First-principles data

La3Ru (Pnma) by r²SCAN → ρ × λ (worst axis) 37.1 ×10⁻¹⁶ Ω m²
Mg2WRh3 (P4/mmm) by r²SCAN → ρ × λ (worst axis) 9.62 ×10⁻¹⁶ Ω m²
ZrPS (P4/nmm) by r²SCAN → ρ × λ (worst axis) 76.5 ×10⁻¹⁶ Ω m²
Sr2CuAu6Al (C2/m) by r²SCAN → ρ × λ (worst axis) 27.9 ×10⁻¹⁶ Ω m²
Ca2Ir3ZnGe4 (P-4m2) by r²SCAN → ρ × λ (worst axis) 33.3 ×10⁻¹⁶ Ω m²
BaPd2In2 (P4/nmm) by r²SCAN → ρ × λ (worst axis) 37.1 ×10⁻¹⁶ Ω m²
HfZr5In4 (P4/mmm) by r²SCAN → ρ × λ (worst axis) 37.3 ×10⁻¹⁶ Ω m²
In6SnBi2 (C2/m) by r²SCAN+rVV10 → ρ × λ (worst axis) 17.0 ×10⁻¹⁶ Ω m²
Nb4InC2Sb (P-6m2) by r²SCAN → ρ × λ (worst axis) 38.2 ×10⁻¹⁶ Ω m²
Sc2MgMo (Pmmm) by r²SCAN → ρ × λ (worst axis) 14.0 ×10⁻¹⁶ Ω m²
PtCu6Au3 (P21/m) by r²SCAN → ρ × λ (worst axis) 14.3 ×10⁻¹⁶ Ω m²
A-site-ordered BaNdMn2O6 by r²SCAN+U → ρ × λ (worst axis) 30.8 ×10⁻¹⁶ Ω m², spin polarisation of the current 100 %
La3PdO (Pnma) by r²SCAN → ρ × λ (worst axis) 30.9 ×10⁻¹⁶ Ω m²
Y5NS5 (C2/m) by r²SCAN → ρ × λ (worst axis) 28.8 ×10⁻¹⁶ Ω m²
Ir3PdSi4 (Pm) by r²SCAN → ρ × λ (worst axis) 71.8 ×10⁻¹⁶ Ω m²
Ca5Zn4In (P4/mmm) by r²SCAN → ρ × λ (worst axis) 14.7 ×10⁻¹⁶ Ω m²
Tl2AgCuBr6 (P21/c) by r²SCAN+U+rVV10 → ρ × λ (worst axis) 137 ×10⁻¹⁶ Ω m²
TiTaSi2As2 (P4mm) by r²SCAN → ρ × λ (worst axis) 58.3 ×10⁻¹⁶ Ω m²
Sr2Rh5B2 (R-3m) by r²SCAN → ρ × λ (worst axis) 18.6 ×10⁻¹⁶ Ω m²
Y3AgGa12 (P4/mmm) by r²SCAN → ρ × λ (worst axis) 24.7 ×10⁻¹⁶ Ω m²
La2MgAg4Ga3 (P-4m2) by r²SCAN → ρ × λ (worst axis) 24.0 ×10⁻¹⁶ Ω m²
PdCrO2 delafossite by r²SCAN+U → ρ × λ (worst axis) 824 ×10⁻¹⁶ Ω m²
La2RhGa7 (P-4m2) by r²SCAN → ρ × λ (worst axis) 39.5 ×10⁻¹⁶ Ω m²
La4ZnAl2 (R-3m) by r²SCAN → ρ × λ (worst axis) 25.5 ×10⁻¹⁶ Ω m²
Cu3Ag (C2/m) by r²SCAN → ρ × λ (worst axis) 9.03 ×10⁻¹⁶ Ω m²
CaIn4 (Imma) by r²SCAN → ρ × λ (worst axis) 15.2 ×10⁻¹⁶ Ω m²
Hf3Co4Ge2Si2 (Immm) by r²SCAN → ρ × λ (worst axis) 64.1 ×10⁻¹⁶ Ω m², spin polarisation of the current 26 %
HoPd2Ge2 (I4/mmm) by r²SCAN → ρ × λ (worst axis) 15.2 ×10⁻¹⁶ Ω m²
Zr4O (Cmce) by r²SCAN → ρ × λ (worst axis) 25.7 ×10⁻¹⁶ Ω m²
Ti3TaS8 (R-3m) by r²SCAN+rVV10 → ρ × λ (worst axis) 88.0 ×10⁻¹⁶ Ω m²
HfMoSn (I4mm) by r²SCAN → ρ × λ (worst axis) 246 ×10⁻¹⁶ Ω m²
NbFeRh6 (P4/mmm) by r²SCAN → ρ × λ (worst axis) 10.2 ×10⁻¹⁶ Ω m², spin polarisation of the current -4 %